Computed values

crystal  symmetry  system  functional  computed band gap [eV]  observed
ordered Hf<sub>0.5</sub>Ti<sub>0.5</sub>O<sub>2</sub>  #12  (001) biaxial strain, ε = +4.5%  optB88-vdW  3.0  Hf0.5Ti0.5O2 (orthorhombic, Pbcn): optical gap = 3.42 eV (film, annealed, indirect allowed transition, XPS Hf:Ti 0.38:0.62, optical absorption)
ZnSnCSe  I212121  +0.75% uniaxial strain along [010]  r2SCAN+D3(BJ)  0.2  -